La2PdCu3Al4 intermetallic (P-4m2) by r2SCAN -> average Bader volume of La 22.2 Å³, average Bader volume of Pd 26.1 Å³, average Bader volume of Cu 23.2 Å³, average Bader volume of Al 12.3 Å³
Ba2Cd(BO3)2 (C2/m) by r2SCAN -> average Bader volume of Ba 22.7 Å³, average Bader volume of Cd 14.0 Å³, average Bader volume of B 1.6 Å³, average Bader volume of O 14.6 Å³
iron scandium fluoride Fe2ScF9 (P-3m1) by r2SCAN+U -> average Bader volume of Fe 7.2 Å³, average Bader volume of Sc 8.1 Å³, average Bader volume of F 15.7 Å³
rubidium silver hafnium selenide RbAg3HfSe4 (P-43m) by r2SCAN+rVV10 -> average Bader volume of Rb 30.2 Å³, average Bader volume of Ag 26.5 Å³, average Bader volume of Hf 14.8 Å³, average Bader volume of Se 36.9 Å³
LaZn10Al2 intermetallic (Fmmm) by r2SCAN -> average Bader volume of La 21.9 Å³, average Bader volume of Zn 16.1 Å³, average Bader volume of Al 13.0 Å³
Sc5Co2Zn (I4/mcm) by r2SCAN -> average Bader volume of Sc 13.3 Å³, average Bader volume of Co 25.9 Å³, average Bader volume of Zn 31.1 Å³
Nd5As4O12Cl3 (P2/c) by r2SCAN -> average Bader volume of Nd 16.6 Å³, average Bader volume of As 15.6 Å³, average Bader volume of O 13.5 Å³, average Bader volume of Cl 28.3 Å³
BaRhIrSi2 (I-4m2) by r2SCAN -> average Bader volume of Ba 25.8 Å³, average Bader volume of Rh 19.9 Å³, average Bader volume of Ir 24.2 Å³, average Bader volume of Si 16.5 Å³
lutetium copper zirconium sulfide LuCuZrS4 (Imma) by r2SCAN -> average Bader volume of Lu 13.4 Å³, average Bader volume of Cu 14.6 Å³, average Bader volume of Zr 12.6 Å³, average Bader volume of S 26.8 Å³
Y2Ni17 (P63/mmc) by r2SCAN -> average Bader volume of Y 13.8 Å³, average Bader volume of Ni 12.1 Å³
ordered CaMg0.5Zn0.5 (P4/mmm) by r2SCAN -> average Bader volume of Ca 16.9 Å³, average Bader volume of Mg 40.3 Å³, average Bader volume of Zn 36.8 Å³
VMoPd4 (Pmmm) by r2SCAN -> average Bader volume of V 10.5 Å³, average Bader volume of Mo 13.6 Å³, average Bader volume of Pd 15.9 Å³
TiP3TeO12 (R3c) by r2SCAN -> average Bader volume of Ti 6.8 Å³, average Bader volume of P 2.8 Å³, average Bader volume of Te 10.7 Å³, average Bader volume of O 16.4 Å³
Ti2Rh3Pt3 intermetallic (Pmmm) by r2SCAN -> average Bader volume of Ti 8.8 Å³, average Bader volume of Rh 15.2 Å³, average Bader volume of Pt 17.4 Å³
potassium osmium fluoride KOsF8 (P4/nmm) by r2SCAN -> average Bader volume of K 19.8 Å³, average Bader volume of Os 8.2 Å³, average Bader volume of F 13.1 Å³
trilithium hexafluorovanadate (Pna21) by r2SCAN+U -> average Bader volume of Li 2.9 Å³, average Bader volume of V 7.7 Å³, average Bader volume of F 14.0 Å³